DFT results

V2BeO6 (space group C2) by PBE0 => calculated widest band gap in the vicinity of the Fermi level 4.807 eV, calculated gap between the highest occupied and lowest unoccupied levels 4.807 eV
ZnInNO (space group Pca21), neutral In vacancy, 32-atom cell by r2SCAN => calculated widest band gap in the vicinity of the Fermi level 0.626 eV, calculated gap between the highest occupied and lowest unoccupied levels 0.626 eV
ordered Cs0.5K0.5NaTe (space group P4mm), neutral K self-interstitial, 24-site supercell by HSE06 => calculated widest band gap in the vicinity of the Fermi level 2.541 eV, calculated gap between the highest occupied and lowest unoccupied levels 0.000 eV
ordered Mg0.375Zn0.625O (space group R3m) by WC => calculated widest band gap in the vicinity of the Fermi level 1.255 eV, calculated gap between the highest occupied and lowest unoccupied levels 1.255 eV
cubic CdSe (space group F-43m), Sb replacing Cd, substitution level 1/16 by HSE06 => calculated widest band gap in the vicinity of the Fermi level 1.249 eV, calculated gap between the highest occupied and lowest unoccupied levels 0.000 eV; vs experiment: undoped CdSe (zincblende, F-43m): band gap 1.7 eV (300 K)
chalcopyrite CdGeP2 (space group I-42d), vanadium replacing Cd, 10% V substitution by r2SCAN (remark: doubtful: the run may have ended in a false, metastable or unconverged electronic or spin state) => calculated widest band gap in the vicinity of the Fermi level 0.814 eV, calculated gap between the highest occupied and lowest unoccupied levels 0.000 eV; vs experiment: CdGeP2 (chalcopyrite, I-42d): band gap 1.72 eV (300 K, direct, undoped)
ordered Mg0.5Zn1.5SnO4 (space group Imm2), neutral missing O atom (next to 1 Sn and 3 Zn), 28-site supercell by HSE06 => calculated widest band gap in the vicinity of the Fermi level 1.884 eV, calculated gap between the highest occupied and lowest unoccupied levels 1.884 eV
AlGa5P6 (space group P-4m2), neutral antisite P on the Ga sublattice (site 2 of 3), 48-site supercell by HSE06 => calculated widest band gap in the vicinity of the Fermi level 0.915 eV, calculated gap between the highest occupied and lowest unoccupied levels 0.000 eV
Zn3CdBe3S7 (space group R3m), neutral missing Be atom (site 1 of 3), 42-site supercell by B1WC (remark: doubtful: the moment doesn't fit the electron count, so bands are partly filled on this k-mesh) => calculated widest band gap in the vicinity of the Fermi level 2.061 eV, calculated gap between the highest occupied and lowest unoccupied levels 0.000 eV, net μ_spin per cell 1 Bohr magnetons, maximum spin magnetic moment on a single atom 0.233 Bohr magnetons
MoSeTe (space group P63mc), Sb replacing Te, 12.5% Sb substitution by LDA (remark: doubtful) => calculated widest band gap in the vicinity of the Fermi level 0.493 eV
ferroelectric LiNbO3 (space group R3c), As substituting for Nb, 1 in 8 by HSE06 => calculated widest band gap in the vicinity of the Fermi level 4.411 eV, calculated gap between the highest occupied and lowest unoccupied levels 4.411 eV; vs experiment: undoped LiNbO3 (R3c): band gap 4.0 eV (approximate value)
LiP (space group P21/c), Mg replacing Li (9-fold site), substitution level 1/32 by HSE06 => calculated widest band gap in the vicinity of the Fermi level 1.318 eV, calculated gap between the highest occupied and lowest unoccupied levels 0.000 eV